compound; space group; system; functional; remark; b lattice parameter [Å]
Al2GaB2N5; Imm2, no. 44; silicon-on-gallium substitution (Si_Ga), 1/5 substitution; r2SCAN; -; 14.25
BiSb3V4O16; P2; -; HSE06; doubtful: two programs disagree under PBEsol; 12.20
Hf6B3N2; C2/m, no. 12; -; r2SCAN; doubtful; 9.973
AuPO4; C2/c; -; PBEsol; doubtful; 6.031